Calculated properties

* clean rutile GeO2 (110) surface, ordered monolayer of the carboxylic acid C9H18O2 (R-COOH → RCOO* + H*, R = octyl, H* on a surface anion), 3.74 molecules per nm², 2 per cell: rev-vdW-DF2 (remark: this kind of calculation missed its lab check; sensitive to the slab's thickness; such tilts were far too large) average angle between the molecular tails and the surface normal 49.5 °
* HfO2(001) (monoclinic, clean surface), ordered monolayer of the carboxylic acid C8H8O2 (R-COOH → RCOO* + H*, R = benzyl, H* on a surface anion), 2.53 molecules per nm², 2 per cell: rev-vdW-DF2 (remark: this kind of calculation missed its lab check; such tilts were far too large; includes a rearrangement of the surface) average angle between the molecular tails and the surface normal 61.5 °
* bare WC(0001), ending in W, ordered monolayer of the amine C8H19N (R-NH2 → RNH2*, R = octyl), 3.9 molecules per nm², 2 per cell: rev-vdW-DF2 (remark: this kind of calculation missed its lab check; such tilts were far too large) average angle between the molecular tails and the surface normal 49 °
* (111) face of bare gold, ordered monolayer of the alcohol C12H26O (R-OH → RO* + ½ H2, R = dodecyl), 3.92 molecules per nm², 2 per cell: rev-vdW-DF2 (remark: this kind of calculation missed its lab check; such tilts were far too large; without the herringbone reconstruction) average angle between the molecular tails and the surface normal 48 °
* bare Mo(110), ordered monolayer of the thiol C6H6S (R-SH → RS* + ½ H2, R = phenyl), 4.09 molecules per nm², 2 per cell: rev-vdW-DF2 (remark: this kind of calculation missed its lab check; such tilts were far too large; a ring has leant over, and binds through its carbons) average angle between the molecular tails and the surface normal 42 °
* (111) face of bare palladium, ordered monolayer of the phosphonic acid C6H7O3P (R-PO(OH)2 → RPO3H* + ½ H2, R = phenyl), 3.81 molecules per nm², 2 per cell: rev-vdW-DF2 (remark: this kind of calculation missed its lab check; r2SCAN+rVV10's magnetism here may be an artefact; such tilts were far too large) average angle between the molecular tails and the surface normal 33 °